Simulation summary

Compound  Symmetry  Case  Theory  Local moment of the impurity atom [μB]  Total magnetization change on defect formation [μB]
bcc Fe  Im-3m, No. 229  Cd(Fe)  RPBE  0.0  -1.1